| Formula | Symmetry | Case | Theory | Remark | Isotropic hyperfine parameter a for ²⁷Al [MHz] | ²⁷Al anisotropic hyperfine constant b (A∥ = a + 2b) [MHz] |
|---|---|---|---|---|---|---|
| theta-alumina | - | Mg$_\text{Al}$–Si$_\text{Al}$ center, charge -1, spin 1/2, on the Al site with 4 O at a mean 1.77 Å and the Al site with 6 O at a mean 1.93 Å, about C1 symmetry, nucleus: Al with 6 O at 1.82 to 2.05 Å, 3.31 Å from the atom with the most spin | DD-PBE0 on HSE06 geometries | this charge is never the stable one; the isotropic part lacks core polarization | 69.7 | 3.63 |
| wurtzite AlN | P63mc | C on N's site next to Li on Al's site, charge -2, spin 1/2, about C3v symmetry, nucleus: Al with 4 N at 1.90 to 1.94 Å, 2.8 Å from the atom with the most spin | HSE | the isotropic part lacks core polarization | -8.45 | 0.87 |